Simulation summary

Q: What does r2SCAN give for lanthanum oxide fluoride (F-43m)?
A: The ion-clamped dielectric constant (r²SCAN) is 3.54.

Task: estimate the r2SCAN result for Cu2Th5P2O8 (I4/mmm).
Answer: enthalpy of formation -3.24 eV/atom

Task: estimate the r²SCAN+rVV10 result for CdBrF (P4/nmm).
Answer: D_calc 6.19 g/cm^3, signed distance to the hull of all other phases (positive above) 54 meV per atom and cohesive energy (E_coh) 2.97 eV/atom

Task: estimate the PBEsol result for CsPbClF2 (Amm2).
Answer: maximum longitudinal piezoelectric stress coefficient 0.51 C/m2, d_h 3.7 pC/N, max. k_t² 4.0 %, minimum principal strain per unit electric field along the polar axis -1.9 pC/N and max. clamped-film piezoelectric constant e31,f 0.98 C/m2